Within r2SCAN+rVV10, melt-quenched amorphous Ge25Ga8Te67 (remark: a learned potential made the glass) is found to have a harmonic heat capacity (500 K) of 0.226 J/(g K) and a harmonic heat capacity (600 K) of 0.227 J/(g K).